Computed values

PBEsol predicts that Nb4GaC2P in P-6m2 has a B0 of 208 GPa.
PBEsol predicts that VRh2Ga in I4/mmm has a net spin moment of 0.1 Bohr magnetons per atom.
LDA gives SiGeS2Se2 in P21 an electron effective mass m* of 1.16 m_0.
r2SCAN predicts that La4IrRh3Au2 in Cm has a B0 of 78 GPa.
r2SCAN gives Te substituting for Cu in chalcopyrite CuBSe2 in I-42d (1 in 10) a computed largest energy gap near the Fermi level of 0.817 eV and a computed HOMO-LUMO energy gap ΔEHL of 0.391 eV.
r2SCAN predicts that VRu3 in P63/mmc has a heat of formation of -0.1 eV/atom.
PBEsol gives a neutral Rh_{i} center in SrRhCoO6 in P312 (27 atoms/cell) a N(E) within ~0.4 eV of EF of 0.631 states/eV per atom, a spin polarization near the Fermi level of -13.47 %, a cell spin magnetic moment of 2.501 Bohr magnetons and a maximum atom-resolved spin moment of 0.418 Bohr magnetons.
HSE12s predicts that a (001)-oriented slab of Fe2Pd6Ag (slab thickness of about 8 Å, indexed in the ordered cell, Fe atoms nearest the surface replaced with Ni) has a WF of 4.4 eV.
MVS gives an ultrathin sheet of HgTeSe2 in C2/m (number of layers: 3) an EA of 4.1 eV.
HSE06 gives a P_{O} center (site 2 of 2) in BeH2O2 in P212121 (site fraction 1/16) (remark: doubtful: the result may have an error that comes from the set-up or the analysis) a maximum atom-resolved spin moment of 0.115 Bohr magnetons.
HSE06 gives the (110) surface of Ru4FeGa5 in P4/mmm (4.2 Å film) a net spin moment of 0.6 Bohr magnetons per atom.
HISS gives a neutral Vac_{Y} center in YHf2Rh3 in P4/mmm (24 atoms/cell) a N(E) within ~0.4 eV of EF of 0.442 states/eV per atom.